trigonal ScHgAgI6 (P312) by r2SCAN+rVV10 -> calculated Eg 0.86 eV
cubic ScKCs2I6 (Fm-3m) by r2SCAN+rVV10, averaged at 300 K -> average hole effective mass 1.51 m_e